Simulation summary

1. ordered Mo0.5W1.5Ta (No. 35): optB88-vdW mean atomic volume 16.7 A^3/atom
2. ZrPb2 (No. 11): OFR2 mean atomic volume 24.8 A^3/atom
3. Zr2GaSb3 (P-4m2), +3.6% shear strain between [100] and [001]: HISS+SOC average DOS within approximately ±0.2 eV of the Fermi level 0.294 states/eV per atom, strain energy 6.645 meV per atom, shear stress component 2.415 GPa
4. In4GeS3 (No. 139): DFT (PBEsol) average DOS within approximately ±0.2 eV of the Fermi level 0.256 states/eV per atom, arithmetic mean of the Voigt and Reuss shear moduli 35.13 GPa, Hill-averaged Young's modulus 89.93 GPa, C11 131.2 GPa, C12 36.42 GPa, C13 36.73 GPa
5. KRhSe2 (No. 164): DFT (PBEsol) mean atomic volume 22.6 A^3/atom
6. Sn2As2Te5 (No. 164): DFT (LDA) mean atomic volume 28.5 A^3/atom
7. Sr2SiF8 (No. 12), +2% uniaxial strain parallel to [001]: hybrid DFT (HSE06) a 9.658 Å, lattice parameter b 7.396 Å, lattice parameter c 4.752 Å, theoretical density 3.698 g/cm³, mean nearest-neighbour distance 1.936 Å, minimum first-shell distance around Si 1.656 Å
8. SrIn4Bi2 (No. 12): PET-OMAD-S (machine-learned potential) lowest optical phonon frequency at Γ (imaginary shown as negative) 28.96 1/cm